According to HSE06 hybrid DFT, an Ir substitutional on Ga in beta-Ga2O3 (C2/m) (charge +1, spin 1/2, on the Ga site with 6 O at a mean 2.00 Å, about Cs symmetry, nucleus: Ir with 6 O at 1.95 to 2.04 Å, part of the defect and with the most spin) (remark: transition-metal guests' couplings missed their lab check; much of the isotropic part may be the PAW potential's error; the PAW potential made test molecules' isotropic parts too large; the orbital term is left out, and may be large; the isotropic part lacks core polarization; in a test radical the isotropic part was over 25% off the all-electron value) has a principal ¹⁹³Ir hyperfine value (smallest in size) of -41.0 MHz, a principal ¹⁹³Ir hyperfine value (middle in size) of -51.5 MHz and a principal ¹⁹³Ir hyperfine value (largest in size) of -111 MHz.